| Formula | Symmetry | System | Functional | Density of states within about 0.4 eV of the Fermi level [states/eV per atom] |
|---|---|---|---|---|
| tetragonal Ca2ZrPd9 | P4/mmm | neutral Ca vacancy, cell size N_atoms = 24 | PBEsol | 0.798 |